Calculated properties

Crystal, Space group, Case, Functional, Result
RuCo₃, P4/mmm, in the unit cell of FeCo₃, DFT-LDA, net magnetization 1.10 μB/atom
VNb₇, P4/mmm, -, GFN1-xTB (tight binding), Voigt–Reuss–Hill shear modulus 42.35 GPa; VRH-averaged elastic modulus E 114.1 GPa; elastic modulus C11 191.2 GPa; elastic modulus C12 77.11 GPa; elastic modulus C13 104.5 GPa; elastic modulus C33 165.2 GPa
PbRuO₃, P2₁/m, at a pressure of 6 GPa, HSE06+D3, V/N 12.4 Å3/atom
HfFe₃PtNi, Pmm2, at a pressure of 2.5 GPa, DFT-LDA, density of states within about 0.2 eV of the Fermi energy 1.169 states/eV per atom; spin polarization ratio near the Fermi energy -47.70 %; maximum atom-resolved spin moment 2.385 μB